Calculated properties

gadolinium gallium oxide GdGa3O6 (R3, no. 146), [0001] axis strained by +2.4%, remaining dimensions unchanged / r2SCAN (remark: without LO-TO splitting) / top optical phonon 671 cm-1
cadmium telluride CdTe / TPSS / computed band gap 0.88 eV; vs experimental value: band gap 1.45 eV (bulk)